formula  space group  case  method  result
WRuIr₂  #38  -  GGA-PBEsol  lowest zone-center optical phonon frequency (negative if imaginary) 109.5 cm-1; e-ph coupling constant 0.261; mean free path of electrons at 300 K 13.29 nm
RuCo₂Si₃  #123  -  PET-OMAD-S (machine-learned potential)  lowest zone-center optical phonon frequency (negative if imaginary) 108.5 cm-1
ScMnPt₂  #139  at the lattice parameters of TiMnPt₂  GGA-PBEsol  lowest zone-center optical phonon frequency (negative if imaginary) 117.1 cm-1
Y2AlInO6  Cm  -1% biaxial strain in the (100) plane  GGA-PBEsol  lowest zone-center optical phonon frequency (negative if imaginary) 87.98 cm-1
Ga₂Al  #123  -  GGA-PBEsol  lowest zone-center optical phonon frequency (negative if imaginary) 53.65 cm-1
TiNiGe  #62  -  r²SCAN  lowest zone-center optical phonon frequency (negative if imaginary) 110.1 cm-1
TiFeIrIn  F-43m  -  HSE06  lowest zone-center optical phonon frequency (negative if imaginary) 195.6 cm-1
Hf₃MoN₄  #25  -  PET-OMAD-S (machine-learned potential)  lowest zone-center optical phonon frequency (negative if imaginary) 119.1 cm-1
CoPtGe2Si2  R-3m  -  PET-OMat-S (machine-learned potential)  lowest zone-center optical phonon frequency (negative if imaginary) 68.30 cm-1
BaNbP₂O₈  #12  +2.25% uniaxial deformation along [100], cell otherwise fixed  MACE-MPA-0 (machine-learned potential)  lowest zone-center optical phonon frequency (negative if imaginary) 16.99 cm-1
ordered Rb₀.₅Li₀.₅F  #63  -  r²SCAN  lowest zone-center optical phonon frequency (negative if imaginary) 80.07 cm-1; mean electronic dielectric constant ε_∞ 2.038; n_∞ (orientational average) 1.427
Ba₄O₃  #215  -  GGA-PBEsol  lowest zone-center optical phonon frequency (negative if imaginary) 74.96 cm-1
CdSiF₆  #148  -  GGA-PBEsol  lowest zone-center optical phonon frequency (negative if imaginary) 106.5 cm-1
Ti2HgCl4  C2/m  at 2 GPa  r²SCAN+rVV10  lowest zone-center optical phonon frequency (negative if imaginary) 17.90 cm-1
CsRbTlInO₄  #10  -  r²SCAN+D3(BJ)  lowest zone-center optical phonon frequency (negative if imaginary) 62.47 cm-1; mean electronic dielectric constant ε_∞ 4.411; n_∞ (orientational average) 2.100
Ba₃Au₂Cd₂As₄  #164  -  GGA-PBEsol  lowest zone-center optical phonon frequency (negative if imaginary) 31.78 cm-1